Calculated properties

formula	space group	system	theory	calculated band gap [eV]
Pb2ZrNbO6	Fm-3m	+1.5% shear strain between [110] and [001]	AM05	0.00
In2PBr	-	nanosheet	HSE06@PBE	0.55